Computed values

Q: What does a learned potential, harmonic, on a structure that the potential relaxed and DFT didn't give for cubic Laves phase ScCo2?
A: The lowest Γ-point optical phonon frequency from a machine-learned potential (negative if imaginary) is 160 cm-1, the maximum phonon frequency at Γ from a machine-learned interatomic potential (no NAC) is 317 cm-1, the minimum phonon frequency over cell-doubling q-points with a machine-learned interatomic potential (negative values denote imaginary frequencies) is 107 cm-1, the largest imaginary phonon frequency from a machine-learning potential (given as negative, 0 if none) is 0 cm-1, the maximum phonon frequency (machine-learning potential) is 317 cm-1 and the MLIP-predicted mean phonon wavenumber is 191 cm-1.

Q: What does a learned potential, harmonic, on a structure that the potential relaxed and DFT didn't give for cubic Cs3OBr (Pm-3m, No. 221)?
A: The lowest Γ-point optical phonon frequency from a machine-learned potential (negative if imaginary) is -44 cm-1, the maximum phonon frequency at Γ from a machine-learned interatomic potential (no NAC) is 112 cm-1, the minimum phonon frequency over cell-doubling q-points with a machine-learned interatomic potential (negative values denote imaginary frequencies) is -28 cm-1, the largest imaginary phonon frequency from a machine-learning potential (given as negative, 0 if none) is -44 cm-1 and the maximum phonon frequency (machine-learning potential) is 281 cm-1.